According to ωB97X-D3(BJ), gaseous YH2(NH2)⁺ (doublet, rearranged, cation of: amidodihydridoyttrium) has a shortest Y–H interatomic distance of 1.908 Å and an Y–N separation of 2.402 Å. At the ωB97X-D3(BJ) level, gaseous YH(OMe)2⁺ (doublet, rearranged, cation of: hydridodimethoxoyttrium) shows a shortest Y–H interatomic distance of 2.981 Å and a shortest Y–O interatomic distance of 1.926 Å. At the ωB97X-D3(BJ) level, gaseous YH3⁺ (doublet, rearranged, cation of: yttrium trihydride) shows a shortest Y–H interatomic distance of 1.913 Å.